Calculated properties

N_O+F near the a-SiO2/a-InGaZnO4 interface (model 2), within non-crystalline InGaZnO4, 3.5 Å from interface no. 1
functional: HISS
remark: one site in one model; a metastable level in HSE06; the glass itself may hold the carrier; includes a wider rearrangement of the stack; an unsure charge correction; the same calculation in HSE06 missed its lab check
(+5/+4) charge transition level above the a-InGaZnO4 VBM: 0.16 eV

O_i near the a-Al2O3/a-InGaZnO4 interface, 3.0 Å from interface 2 on the amorphous InGaZnO4 side, bonds to 1 In, 1 O, 1 Zn in charge state 0 and to 1 Al, 2 In, 1 Zn in charge state -2
functional: HISS
remark: one site in one model; a metastable level in HSE06; the glass itself may hold the carrier; not converged with the cell's size; its depth differs with its charge; the same calculation in HSE06 missed its lab check
(0/-1) charge transition level above the a-InGaZnO4 VBM: 2.57 eV

O-site C near the a-HfO2/a-InGaZnO4 interface, within non-crystalline InGaZnO4, 6.7 Å from interface no. 1
functional: r²SCAN
remark: one site in one model; one charge is only metastable; a nearby site is lower; a lower state of another sort isn't counted; includes a wider rearrangement of the stack; the same calculation in HSE06 missed its lab check
(+4/+3) charge transition level above the a-InGaZnO4 VBM: 2.80 eV